When CrO2 (rutile, P42/mnm) is measured, the linear thermal expansion coefficient is 18.7 10⁻⁶/K (in the basal plane, 298 K). a learned potential, quasi-harmonic to first order, on a structure that the potential relaxed and DFT didn't predicts that chromium dioxide (CrO₂) in Pbcn has a MLIP-predicted CLTE at T = 300 K, averaged over the three axes of 7.0 ppm/K, a mean αL (ML potential, 300–1000 K) of 8.8 ppm/K, a mean Grüneisen constant at 300 K using a machine-learned force field of 1.50, a constant-volume temperature derivative of pressure at 300 K from a machine-learned force field of 4.92 MPa/K, a linear thermal expansion coefficient along the a axis at 300 K from a machine-learning potential of 10.6 ppm/K and a b-axis CTE at 300 K (ML potential) of 8.2 ppm/K.
a learned potential, quasi-harmonic to first order, on a structure that the potential relaxed and DFT didn't gives Hf4Al3 in P6/mmm a MLIP-predicted CLTE at T = 300 K, averaged over the three axes of 8.3 ppm/K, a mean αL (ML potential, 300–1000 K) of 8.7 ppm/K, a mean Grüneisen constant at 300 K using a machine-learned force field of 1.49, a constant-volume temperature derivative of pressure at 300 K from a machine-learned force field of 3.01 MPa/K, a linear thermal expansion coefficient along the a axis at 300 K from a machine-learning potential of 7.3 ppm/K and a b-axis CTE at 300 K (ML potential) of 7.3 ppm/K.
a learned potential, quasi-harmonic to first order, on a structure that the potential relaxed and DFT didn't predicts that CuZn₁₀Mn₁₃Te₂₄ in C222 has a MLIP-predicted CLTE at T = 300 K, averaged over the three axes of 5.6 ppm/K, a mean αL (ML potential, 300–1000 K) of 6.0 ppm/K, a mean Grüneisen constant at 300 K using a machine-learned force field of 0.58, a constant-volume temperature derivative of pressure at 300 K from a machine-learned force field of 0.76 MPa/K, a linear thermal expansion coefficient along the a axis at 300 K from a machine-learning potential of 4.1 ppm/K and a b-axis CTE at 300 K (ML potential) of 6.2 ppm/K.
a learned potential, quasi-harmonic to first order, on a structure that the potential relaxed and DFT didn't predicts that Y₂Zr₃W₃N₁₂ in I4₁/acd has a MLIP-predicted CLTE at T = 300 K, averaged over the three axes of 7.1 ppm/K, a mean αL (ML potential, 300–1000 K) of 8.1 ppm/K, a mean Grüneisen constant at 300 K using a machine-learned force field of 1.68, a constant-volume temperature derivative of pressure at 300 K from a machine-learned force field of 3.96 MPa/K, a linear thermal expansion coefficient along the a axis at 300 K from a machine-learning potential of 7.7 ppm/K and a b-axis CTE at 300 K (ML potential) of 7.7 ppm/K.
a learned potential, quasi-harmonic to first order, on a structure that the potential relaxed and DFT didn't predicts that Pm₃Pd₂₀Ge₆ in Fm3̄m has a MLIP-predicted CLTE at T = 300 K, averaged over the three axes of 11.5 ppm/K, a mean αL (ML potential, 300–1000 K) of 11.8 ppm/K, a mean Grüneisen constant at 300 K using a machine-learned force field of 2.21, a constant-volume temperature derivative of pressure at 300 K from a machine-learned force field of 5.38 MPa/K, a linear thermal expansion coefficient along the a axis at 300 K from a machine-learning potential of 11.5 ppm/K and a b-axis CTE at 300 K (ML potential) of 11.5 ppm/K.
a learned potential, quasi-harmonic to first order, on a structure that the potential relaxed and DFT didn't predicts that NaNiSbO₄ in Pmc2₁ has a MLIP-predicted CLTE at T = 300 K, averaged over the three axes of 10.5 ppm/K, a mean αL (ML potential, 300–1000 K) of 12.1 ppm/K, a mean Grüneisen constant at 300 K using a machine-learned force field of 1.36, a constant-volume temperature derivative of pressure at 300 K from a machine-learned force field of 3.96 MPa/K, a linear thermal expansion coefficient along the a axis at 300 K from a machine-learning potential of 7.2 ppm/K and a b-axis CTE at 300 K (ML potential) of 9.7 ppm/K.
a learned potential, quasi-harmonic to first order, on a structure that the potential relaxed and DFT didn't predicts that Cu6Mn13Ga5Te24 in C222 has a MLIP-predicted CLTE at T = 300 K, averaged over the three axes of 6.0 ppm/K, a mean αL (ML potential, 300–1000 K) of 6.4 ppm/K, a mean Grüneisen constant at 300 K using a machine-learned force field of 0.63, a constant-volume temperature derivative of pressure at 300 K from a machine-learned force field of 0.86 MPa/K, a linear thermal expansion coefficient along the a axis at 300 K from a machine-learning potential of 9.3 ppm/K and a b-axis CTE at 300 K (ML potential) of 7.7 ppm/K.
a learned potential, quasi-harmonic to first order, on a structure that the potential relaxed and DFT didn't gives Be₃SiO₅ in P2₁ a MLIP-predicted CLTE at T = 300 K, averaged over the three axes of 4.4 ppm/K, a mean αL (ML potential, 300–1000 K) of 7.2 ppm/K, a mean Grüneisen constant at 300 K using a machine-learned force field of 0.76 and a constant-volume temperature derivative of pressure at 300 K from a machine-learned force field of 2.05 MPa/K.
a learned potential, quasi-harmonic to first order, on a structure that the potential relaxed and DFT didn't gives nickel disulfide (NiS₂) in Fd3̄m a MLIP-predicted CLTE at T = 300 K, averaged over the three axes of 5.6 ppm/K, a mean αL (ML potential, 300–1000 K) of 6.3 ppm/K, a mean Grüneisen constant at 300 K using a machine-learned force field of 0.48, a constant-volume temperature derivative of pressure at 300 K from a machine-learned force field of 1.03 MPa/K, a linear thermal expansion coefficient along the a axis at 300 K from a machine-learning potential of 5.6 ppm/K and a b-axis CTE at 300 K (ML potential) of 5.6 ppm/K.
a learned potential, quasi-harmonic to first order, on a structure that the potential relaxed and DFT didn't gives CsCaF3 in Pm-3m a MLIP-predicted CLTE at T = 300 K, averaged over the three axes of 15.8 ppm/K, a mean αL (ML potential, 300–1000 K) of 17.0 ppm/K, a mean Grüneisen constant at 300 K using a machine-learned force field of 1.25, a constant-volume temperature derivative of pressure at 300 K from a machine-learned force field of 2.58 MPa/K, a linear thermal expansion coefficient along the a axis at 300 K from a machine-learning potential of 15.8 ppm/K and a b-axis CTE at 300 K (ML potential) of 15.8 ppm/K.
a learned potential, quasi-harmonic to first order, on a structure that the potential relaxed and DFT didn't predicts that Ti₃Fe₂Ga in Fd3̄m has a MLIP-predicted CLTE at T = 300 K, averaged over the three axes of 10.2 ppm/K, a mean αL (ML potential, 300–1000 K) of 10.9 ppm/K, a mean Grüneisen constant at 300 K using a machine-learned force field of 1.65, a constant-volume temperature derivative of pressure at 300 K from a machine-learned force field of 4.37 MPa/K, a linear thermal expansion coefficient along the a axis at 300 K from a machine-learning potential of 10.2 ppm/K and a b-axis CTE at 300 K (ML potential) of 10.2 ppm/K.
a learned potential, quasi-harmonic to first order, on a structure that the potential relaxed and DFT didn't gives Sc8CAs6 in Fm-3m a MLIP-predicted CLTE at T = 300 K, averaged over the three axes of 9.4 ppm/K, a mean αL (ML potential, 300–1000 K) of 10.1 ppm/K, a mean Grüneisen constant at 300 K using a machine-learned force field of 1.32, a constant-volume temperature derivative of pressure at 300 K from a machine-learned force field of 2.40 MPa/K, a linear thermal expansion coefficient along the a axis at 300 K from a machine-learning potential of 9.4 ppm/K and a b-axis CTE at 300 K (ML potential) of 9.4 ppm/K.
a learned potential, quasi-harmonic to first order, on a structure that the potential relaxed and DFT didn't gives La₃Se₄ in I4̄3d a MLIP-predicted CLTE at T = 300 K, averaged over the three axes of 15.8 ppm/K, a mean αL (ML potential, 300–1000 K) of 16.1 ppm/K, a mean Grüneisen constant at 300 K using a machine-learned force field of 2.28, a constant-volume temperature derivative of pressure at 300 K from a machine-learned force field of 3.51 MPa/K, a linear thermal expansion coefficient along the a axis at 300 K from a machine-learning potential of 15.8 ppm/K and a b-axis CTE at 300 K (ML potential) of 15.8 ppm/K.
a learned potential, quasi-harmonic to first order, on a structure that the potential relaxed and DFT didn't predicts that Co₅Be₃GeSi in R3m has a MLIP-predicted CLTE at T = 300 K, averaged over the three axes of 9.7 ppm/K, a mean αL (ML potential, 300–1000 K) of 11.1 ppm/K, a mean Grüneisen constant at 300 K using a machine-learned force field of 1.68, a constant-volume temperature derivative of pressure at 300 K from a machine-learned force field of 5.95 MPa/K, a linear thermal expansion coefficient along the a axis at 300 K from a machine-learning potential of 9.7 ppm/K and a b-axis CTE at 300 K (ML potential) of 9.7 ppm/K.
a learned potential, quasi-harmonic to first order, on a structure that the potential relaxed and DFT didn't predicts that Na6MgCl8 in Fm-3m has a MLIP-predicted CLTE at T = 300 K, averaged over the three axes of 33.6 ppm/K, a mean Grüneisen constant at 300 K using a machine-learned force field of 1.40, a constant-volume temperature derivative of pressure at 300 K from a machine-learned force field of 2.39 MPa/K, a linear thermal expansion coefficient along the a axis at 300 K from a machine-learning potential of 33.6 ppm/K, a b-axis CTE at 300 K (ML potential) of 33.6 ppm/K and a MLIP-predicted c-axis CTE at 300 K of 33.6 ppm/K.
a learned potential, quasi-harmonic to first order, on a structure that the potential relaxed and DFT didn't predicts that Re2Os2Al3 in I4/mmm has a MLIP-predicted CLTE at T = 300 K, averaged over the three axes of 7.0 ppm/K, a mean αL (ML potential, 300–1000 K) of 7.6 ppm/K, a mean Grüneisen constant at 300 K using a machine-learned force field of 1.88, a constant-volume temperature derivative of pressure at 300 K from a machine-learned force field of 4.98 MPa/K, a linear thermal expansion coefficient along the a axis at 300 K from a machine-learning potential of 7.2 ppm/K and a b-axis CTE at 300 K (ML potential) of 7.2 ppm/K.
a learned potential, quasi-harmonic to first order, on a structure that the potential relaxed and DFT didn't gives KNa2Bi in Fm-3m a MLIP-predicted CLTE at T = 300 K, averaged over the three axes of 42.5 ppm/K, a mean Grüneisen constant at 300 K using a machine-learned force field of 1.81, a constant-volume temperature derivative of pressure at 300 K from a machine-learned force field of 2.42 MPa/K, a linear thermal expansion coefficient along the a axis at 300 K from a machine-learning potential of 42.5 ppm/K, a b-axis CTE at 300 K (ML potential) of 42.5 ppm/K and a MLIP-predicted c-axis CTE at 300 K of 42.5 ppm/K.
a learned potential, quasi-harmonic to first order, on a structure that the potential relaxed and DFT didn't predicts that Sc₂CoCu in Fm3̄m has a MLIP-predicted CLTE at T = 300 K, averaged over the three axes of 10.8 ppm/K, a mean αL (ML potential, 300–1000 K) of 11.3 ppm/K, a mean Grüneisen constant at 300 K using a machine-learned force field of 1.38, a constant-volume temperature derivative of pressure at 300 K from a machine-learned force field of 3.34 MPa/K, a linear thermal expansion coefficient along the a axis at 300 K from a machine-learning potential of 10.8 ppm/K and a b-axis CTE at 300 K (ML potential) of 10.8 ppm/K.
a learned potential, quasi-harmonic to first order, on a structure that the potential relaxed and DFT didn't predicts that CaFeO3 in Pnma has a MLIP-predicted CLTE at T = 300 K, averaged over the three axes of 12.8 ppm/K, a mean αL (ML potential, 300–1000 K) of 14.6 ppm/K, a mean Grüneisen constant at 300 K using a machine-learned force field of 1.99, a constant-volume temperature derivative of pressure at 300 K from a machine-learned force field of 6.39 MPa/K, a linear thermal expansion coefficient along the a axis at 300 K from a machine-learning potential of 5.2 ppm/K and a b-axis CTE at 300 K (ML potential) of 15.3 ppm/K.